{"compound": "CrGaRu2", "space_group": "Fm-3m", "method": "r²SCAN", "colour CIELAB (L*)": 82, "colour CIELAB (a*)": -1, "colour CIELAB (b*)": -2, "colour CIELAB (C*)": 2}
{"compound": "Hf2Rh9Sn", "space_group": "P4/mmm", "method": "r²SCAN", "unscreened plasma energy of free electrons [eV]": 4.65, "least unscreened plasma energy over polarisations [eV]": 3.88, "lowest plasmon [eV]": 10.43, "plasmonic quality −ε1/ε2 at 633 nm": 0.60, "sunlight absorbed by an opaque piece [%]": 35, "daylight through a 10 nm film [%]": 24}
{"compound": "Ti5Sn2P2", "space_group": "Cmce", "method": "r²SCAN", "plasma frequency [eV]": 1.89, "rms Fermi velocity [×10⁵ m/s]": 2.66, "resistivity times mean free path [×10⁻¹⁶ Ω m²]": 39.8, "lowest plasma frequency [eV]": 1.84, "highest plasma frequency [eV]": 1.93, "resistivity times mean free path along best axis [×10⁻¹⁶ Ω m²]": 37.2}
{"compound": "La6RuZn5", "space_group": "Immm", "method": "r²SCAN", "resistivity times mean free path along worst axis [×10⁻¹⁶ Ω m²]": 23.3}
{"compound": "Sc2Zr", "space_group": "C2/m", "method": "r²SCAN", "remark": "metallic, and in good metals electrons carry most of the heat", "bulk over shear modulus": 1.63, "longitudinal sound speed [km/s]": 5.46, "transverse sound speed [km/s]": 3.17, "mean sound speed [km/s]": 3.52, "Debye temperature [K]": 362, "minimum lattice thermal conductivity [W/(m K)]": 0.78}
{"compound": "C17H22O5S", "space_group": "P1", "method": "r²SCAN+rVV10", "electron density of states mass [m_e]": 17, "effective density of conduction states at 300 K [per cm³]": 1.8e+21, "distance to the next conduction band [eV]": 0.46, "hole mass [m_e]": 22, "hole density of states mass [m_e]": 14, "effective density of valence states at 300 K [per cm³]": 1.3e+21}
{"compound": "CuFe2Pt2", "space_group": "C2/m", "method": "r²SCAN + SOC", "magnetic anisotropy constant [MJ/m³]": 3.49, "magnetic anisotropy energy [meV per magnetic atom]": 0.74, "magnetic anisotropy field [T]": 7.3, "magnetic hardness parameter": 1.74, "bound on the energy product [kJ/m³]": 289, "spin magnetisation [T]": 1.20}
{"compound": "Nb5SiB2", "space_group": "I4/mcm", "method": "r²SCAN", "electrons per atom (filled shells, Nb 4d)": 4.2, "band centre from the Fermi level (filled shells, Nb 4d) [eV]": -2.17, "electrons per atom (filled shells, Si 3p)": 2.9, "band centre from the Fermi level (filled shells, Si 3p) [eV]": -3.14, "electrons per atom (filled shells, B 2p)": 2.5, "band centre from the Fermi level (filled shells, B 2p) [eV]": -3.08}
{"compound": "C6H7BrClN", "space_group": "P-1", "method": "r²SCAN+rVV10 shifted to the HSE06 gap", "refractive index at 589 nm (at 38° from a)": 1.61, "refractive index at 589 nm (at 20° from b)": 1.89, "refractive index at 589 nm (at 15° from c)": 1.98}
{"compound": "Ge2Se3Sn", "space_group": "P3m1", "method": "r²SCAN+rVV10", "distance to the next valence band [eV]": 0.53}
{"compound": "VRuRh4", "space_group": "Cmmm", "method": "r²SCAN", "nearest neighbours (V–Rh) [Å]": 2.63, "nearest neighbours (Ru–Rh) [Å]": 2.64}
{"compound": "Ba5O10Ru2", "space_group": "C222_1", "method": "r²SCAN", "bulk modulus [GPa]": 85}
{"compound": "Cu2Pt3", "space_group": "R-3m", "method": "r²SCAN", "states at Fermi level with spin-orbit coupling [per eV per atom]": 0.71, "cohesive energy with spin-orbit coupling [eV/atom]": 4.79}
{"compound": "Ga2HfNi3", "space_group": "P6_3/mmc", "method": "r²SCAN", "nearest neighbours (Ni–Ga) [Å]": 2.40, "nearest neighbours (Hf–Ni) [Å]": 2.67}
{"compound": "BK3Se3", "space_group": "C2/c", "method": "r²SCAN+rVV10", "field gradient Vzz (B) [×10²¹ V/m²]": 2.19, "field gradient's asymmetry (B)": 0.08, "quadrupole coupling size (B) [MHz]": 2.15, "highest NQR line (B) [MHz]": 1.07}
{"compound": "Dy2HoK3Se6", "space_group": "C2/m", "method": "r²SCAN+rVV10", "remark": "4f levels left out", "energy above hull [meV/atom]": 0.0, "density [g/cm³]": 5.29}
{"compound": "F2Ge", "space_group": "C2/c", "method": "r²SCAN + SOC", "valence spin splitting [meV]": 0.00, "valence spin splitting coefficient α [eV Å]": 0.00, "conduction spin splitting [meV]": 0.00, "conduction spin splitting coefficient α [eV Å]": 0.00}
{"compound": "(NH4)2NaAlF6", "space_group": "Fm-3m", "method": "r²SCAN", "distance to the next valence band [eV]": 0.00}
{"compound": "YHfZn4", "space_group": "Pmmm", "method": "r²SCAN", "interband ε2 (0.5 eV)": 72, "interband ε2 (0.75 eV)": 24, "interband ε2 (1 eV)": 18, "interband ε2 (1.25 eV)": 22, "interband ε2 (1.5 eV)": 21, "interband ε2 (2 eV)": 14}
{"compound": "SrZn(SeO3)2", "space_group": "P21/c", "method": "r²SCAN", "shear modulus [GPa]": 18.5, "Young's modulus [GPa]": 46.6, "Poisson ratio": 0.26, "density [g/cm³]": 4.30, "hydrostatic bulk modulus [GPa]": 29.7, "universal anisotropy index": 0.96, "experiment": "SrZn(SeO3)2 (phase not stated): density = 4.35 g/cm³ (monoclinic, calculated from X-ray cell)"}
{"compound": "TiNb2Mo", "space_group": "Immm", "method": "r²SCAN", "bulk modulus [GPa]": 173}
{"compound": "Ra2LuAsO6", "space_group": "Fm-3m", "method": "r²SCAN", "nearest neighbours (As–O) [Å]": 1.89, "nearest neighbours (Lu–O) [Å]": 2.24, "nearest neighbours (Ra–O) [Å]": 2.92}
{"compound": "Al4Au3CuSr2", "space_group": "P-4m2", "method": "r²SCAN", "interband ε2 (3 eV)": 6.0, "interband ε2 (5 eV)": 5.5}
{"compound": "CaCuRhSr", "space_group": "Amm2", "method": "r²SCAN", "quadrupole coupling size (Cu) [MHz]": 22.7, "highest NQR line (Cu) [MHz]": 12.8}